Simulation summary

a-In-Zn-O (In:Zn = 1:2) containing an H_i defect, charge -1, hydroxyl O bonded to Zn at 2.00, 2.03 and 2.13 Å, next O at 2.68 Å from H by r²SCAN (remark: a learned potential made the glass; this method's wavenumbers just missed their lab check) => ν_O-H (harmonic) 3623 cm-1, length of the O–H bond 0.970 Å, Bader atomic charge of H 0.54 e
ZnO(0001) (wurtzite, hydroxylated, bridging OH 5.6/nm²), band of the bend of OH bonded to three Zn (mixed with the bend of OH bonded to Mo and Zn; the lower in wavenumber of 2 such; one mode per cell) at the reacting site after the step O-H* + MoO2Cl2 → O-MoO2Cl* + HCl, supercell cross-section 1.1 nm² by rev-vdW-DF2 (remark: such values missed their lab check in r2SCAN+rVV10; the slab has an unscreened polarization field; the product may have lower forms) => vibrational frequency in the harmonic approximation 491 cm-1